Task: estimate the PET-OMat-S (machine-learned potential) result for tellurium replacing selenium (site 1 of 2) in BiAuOSe (P2_1) (1 in 8).
Answer: energy of substitution 0.3 eV

Task: estimate the HSE06+D3(BJ) result for silicon replacing sulfur (site 3 of 3) in tantalum palladium sulfide Ta2PdS6 (C2/m) (1 in 18).
Answer: energy of substitution 3.0 eV

Task: estimate the HSE result for sulfur replacing oxygen (next to 1 Ge, 1 Hf and 1 Si) in HfGeSi2O8 (Cmm2) (1 in 16) (remark: doubtful).
Answer: energy of substitution 4.3 eV

Task: estimate the r²SCAN result for germanium replacing copper in 2H delafossite copper aluminum oxide (1 in 8).
Answer: energy of substitution 1.0 eV

Task: estimate the GGA-PBEsol result for germanium replacing aluminum in strontium aluminum selenide SrAl2Se4 (Cccm) (1 in 16).
Answer: energy of substitution 2.3 eV

Q: What does optB88-vdW give for gallium replacing ruthenium in Ru-Al compound Ru2Al3 (I4/mmm) (1 in 18) (remark: doubtful: it includes the strain energy of another functional's geometry)?
A: The energy of substitution is 1.6 eV.

Task: estimate the r²SCAN result for lead replacing aluminum in scandium indium aluminum nitride Sc4InAlN6 (P2/m) (1 in 4).
Answer: energy of substitution 5.6 eV

Q: What does rev-vdW-DF2 give for bismuth replacing niobium in niobium rhenium sulfide NbReS4 (P-1) (1 in 6) (remark: doubtful: it includes the strain energy of another functional's geometry)?
A: The energy of substitution is 4.7 eV.

Q: What does HSE give for gallium replacing magnesium (site 1 of 2) in magnesium lead sulfide Mg3Pb5S8 (Amm2) (1 in 6) (remark: doubtful: it includes the strain energy of another functional's geometry)?
A: The energy of substitution is 2.7 eV.

Q: What does MACE-MPA-0 (machine-learned potential) give for tin replacing antimony (next to 3 Al and 1 Ga) in Al5Ga3As6Sb2 (Cm) (1 in 6)?
A: The energy of substitution is 0.7 eV.

Q: What does SevenNet-l3i5+D3(BJ) (machine-learned potential) give for titanium replacing tin in Sn6SiO8 (I-4m2) (1 in 12)?
A: The energy of substitution is -1.6 eV.

Task: estimate the GGA-PBEsol result for bismuth replacing gallium in Ga2Se2Te (I4_1md) (1 in 16).
Answer: energy of substitution 1.4 eV

Task: estimate the rev-vdW-DF2 result for lanthanum replacing lutetium in lutetium copper silicide LuCuSi (P6_3/mmc) (1 in 8) (remark: doubtful: it includes the strain energy of another functional's geometry).
Answer: energy of substitution 0.3 eV

Q: What does r²SCAN+D3(BJ)-ATM give for bismuth replacing tellurium (site 2 of 4) in TiHfSe2Te2 (P3m1) (1 in 12)?
A: The energy of substitution is 1.4 eV.

Q: What does SevenNet-0 (machine-learned potential) give for selenium replacing oxygen in copper rhodium oxide CuRh2O4 (Fd-3m) (1 in 16)?
A: The energy of substitution is 1.9 eV.

Q: What does HSE give for titanium replacing zirconium in ordered Hf0.5Zr0.5Ir3 (P4/mmm) (1 in 4) (remark: doubtful: it includes the strain energy of another functional's geometry)?
A: The energy of substitution is 0.3 eV.